Simulation summary

With mTASK, we obtain for NiPdSi2 (P4mm) an electronic DOS in a window of about ±0.2 eV centered on the Fermi energy of 0.245 states/eV per atom and an average band velocity magnitude at E_F of 7.132 10⁵ m/s.
Calculations on Al₄LaNb₂ (I4/mmm) with PBEsol+SOC yield an electronic DOS in a window of about ±0.2 eV centered on the Fermi energy of 0.798 states/eV per atom.
With HSE06, we obtain for AuC₂U (P4/nmm) an electronic DOS in a window of about ±0.2 eV centered on the Fermi energy of 0.368 states/eV per atom, a spin polarisation of the electronic states near the Fermi level of 20.09 % and a max. atomic spin moment m_s of 1.747 μ_B.
Calculations on Cd₂SSe₂Sn (P3̄m1) with AM05 yield an electronic DOS in a window of about ±0.2 eV centered on the Fermi energy of 0.097 states/eV per atom.
Calculations on Ni₅PbSi (P4/mmm) (at the lattice parameters of Ni₅GeSi) with TM yield an electronic DOS in a window of about ±0.2 eV centered on the Fermi energy of 0.205 states/eV per atom.
With PBEsol, we obtain for CoTi₅ (P4/mmm) an electronic DOS in a window of about ±0.2 eV centered on the Fermi energy of 1.202 states/eV per atom, a spin polarisation of the electronic states near the Fermi level of -2.57 %, a G_Hill of 51.18 GPa, a VRH Young's modulus of 136.0 GPa, a C11 of 219.1 GPa and a C12 of 84.81 GPa.
With OFR2, we obtain for B₂GeIr₂ (I4/mmm) an electronic DOS in a window of about ±0.2 eV centered on the Fermi energy of 0.345 states/eV per atom.
With SOGGA, we obtain for simple hexagonal Sn an electronic DOS in a window of about ±0.2 eV centered on the Fermi energy of 0.469 states/eV per atom and an average band velocity magnitude at E_F of 14.72 10⁵ m/s.
Calculations on CoNiFeCu (Pmm2) (-1.5% biaxial strain in the (001) plane) with r2SCAN yield an electronic DOS in a window of about ±0.2 eV centered on the Fermi energy of 0.615 states/eV per atom, a spin polarisation of the electronic states near the Fermi level of -51.78 % and a max. atomic spin moment m_s of 2.849 μ_B.
Calculations on Ge₂La₃Pt₂ (Immm) with PBEsol yield an electronic DOS in a window of about ±0.2 eV centered on the Fermi energy of 0.826 states/eV per atom.
Calculations on Co₃Cu₄Pt (P2/m) with r2SCAN yield an electronic DOS in a window of about ±0.2 eV centered on the Fermi energy of 0.611 states/eV per atom, a spin polarisation of the electronic states near the Fermi level of -54.62 % and a max. atomic spin moment m_s of 1.969 μ_B.
With HSE06, we obtain for Co₂Ga₄NiY (R3̄m) (-1.5% uniaxial deformation along [0001], cell otherwise fixed) an electronic DOS in a window of about ±0.2 eV centered on the Fermi energy of 0.368 states/eV per atom, a total energy per atom referenced to zero strain of 1.861 meV per atom and a uniaxial stress σ (positive in tension) of -2.643 GPa.
Calculations on AuNi₃ (P6₃/mmc) with r2SCAN+rVV10 yield an electronic DOS in a window of about ±0.2 eV centered on the Fermi energy of 1.171 states/eV per atom, a spin polarisation of the electronic states near the Fermi level of -73.49 % and a max. atomic spin moment m_s of 0.710 μ_B.
Calculations on Nb₃Sb (Pm3̄n) (uniaxial [001] strain of -2%) with r2SCAN yield an electronic DOS in a window of about ±0.2 eV centered on the Fermi energy of 0.503 states/eV per atom, a total energy per atom referenced to zero strain of 7.368 meV per atom and a uniaxial stress σ (positive in tension) of -6.290 GPa.
With r2SCAN+SOC, we obtain for HfPd2Se6 (C2/m) an electronic DOS in a window of about ±0.2 eV centered on the Fermi energy of 0.103 states/eV per atom.
With HSEsol, we obtain for AlBiRu₃Y (P6̄m2) an electronic DOS in a window of about ±0.2 eV centered on the Fermi energy of 0.549 states/eV per atom, a spin polarisation of the electronic states near the Fermi level of -33.51 % and a max. atomic spin moment m_s of 0.552 μ_B.
With WC, we obtain for Ga₃Rh₄Zr (R3̄m) (-2% (0001) biaxial strain) an electronic DOS in a window of about ±0.2 eV centered on the Fermi energy of 0.524 states/eV per atom.
Calculations on TaMo7 (P4/mmm) (-2.4% uniaxial strain along [110]) with PBEsol (remark: doubtful) yield an electronic DOS in a window of about ±0.2 eV centered on the Fermi energy of 0.508 states/eV per atom.
With PBEsol, we obtain for Al₅Co₄Ta (P4/mmm) (-0.5% (001) biaxial strain) an electronic DOS in a window of about ±0.2 eV centered on the Fermi energy of 0.473 states/eV per atom, a total energy per atom referenced to zero strain of 0.612 meV per atom and a half-trace of the in-plane stress tensor (compression negative) of -1.591 GPa.
Calculations on FeNi₃Pt₄ (P4/mmm) with OFR2 yield an electronic DOS in a window of about ±0.2 eV centered on the Fermi energy of 1.144 states/eV per atom, a spin polarisation of the electronic states near the Fermi level of -53.37 % and a max. atomic spin moment m_s of 3.056 μ_B.
Calculations on CePt (Pm3̄m) with WC yield an electronic DOS in a window of about ±0.2 eV centered on the Fermi energy of 3.103 states/eV per atom, an average band velocity magnitude at E_F of 1.869 10⁵ m/s and a max. atomic spin moment m_s of 0.016 μ_B.
With r2SCAN, we obtain for GaPPd₅ (P4/mmm) an electronic DOS in a window of about ±0.2 eV centered on the Fermi energy of 0.129 states/eV per atom, a G_Hill of 68.26 GPa, a VRH Young's modulus of 181.9 GPa, a C11 of 251.4 GPa, a C12 of 170.4 GPa and a C13 of 126.8 GPa.
With r2SCAN, we obtain for Au₄Cu₄Ru (I4/mmm) (at the lattice parameters of RuCu₄Ni₄) an electronic DOS in a window of about ±0.2 eV centered on the Fermi energy of 0.629 states/eV per atom.
With PBEsol, we obtain for Bi₂CrGa₂ (Ibam) an electronic DOS in a window of about ±0.2 eV centered on the Fermi energy of 0.259 states/eV per atom, a spin polarisation of the electronic states near the Fermi level of -8.91 % and a max. atomic spin moment m_s of 2.016 μ_B.
Calculations on B20 CrGe (P2₁3) (+1.5% uniaxial deformation along [111], cell otherwise fixed) with rev-vdW-DF2 yield an electronic DOS in a window of about ±0.2 eV centered on the Fermi energy of 0.999 states/eV per atom, a spin polarisation of the electronic states near the Fermi level of 29.66 % and a max. atomic spin moment m_s of 0.842 μ_B.
Calculations on AlScSi₂ (P3̄m1) with LDA yield an electronic DOS in a window of about ±0.2 eV centered on the Fermi energy of 0.268 states/eV per atom.
With rMS-RPBEl, we obtain for fcc Ir (Fm-3m) (-1.5% biaxial strain in the (110) plane) an electronic DOS in a window of about ±0.2 eV centered on the Fermi energy of 0.840 states/eV per atom, an average band velocity magnitude at E_F of 8.341 10⁵ m/s, a total energy per atom referenced to zero strain of 17.57 meV per atom and a half-trace of the in-plane stress tensor (compression negative) of -13.74 GPa.
Calculations on CoGdGe₃ (Pmn2₁) with PBEsol+SOC yield an electronic DOS in a window of about ±0.2 eV centered on the Fermi energy of 0.389 states/eV per atom, a max. atomic spin moment m_s of 6.725 μ_B, a largest magnitude of the atomic orbital moment μ_L of 0.052 μ_B and an energy per atom referenced to the I4mm structure of 48.14 meV per atom.
Calculations on TiTa2Al2 (P4/mbm) (on the lattice of TiMo2Al2) with optB88-vdW yield an electronic DOS in a window of about ±0.2 eV centered on the Fermi energy of 0.661 states/eV per atom.
Calculations on CrMnPt6 (P4/mmm) (-2% biaxial strain in the (110) plane) with PBEsol yield an electronic DOS in a window of about ±0.2 eV centered on the Fermi energy of 1.063 states/eV per atom, a spin polarisation of the electronic states near the Fermi level of 50.42 %, a max. atomic spin moment m_s of 3.673 μ_B and a half-trace of the in-plane stress tensor (compression negative) of -8.306 GPa.
Calculations on Fe₃MnNi₃Pt (P4̄m2) with LDA yield an electronic DOS in a window of about ±0.2 eV centered on the Fermi energy of 1.141 states/eV per atom, a spin polarisation of the electronic states near the Fermi level of 18.00 % and a max. atomic spin moment m_s of 2.384 μ_B.
Calculations on F₅O₂Pd (P1) (uniaxial [001] strain of +1.2%) with LDA yield an electronic DOS in a window of about ±0.2 eV centered on the Fermi energy of 0.668 states/eV per atom.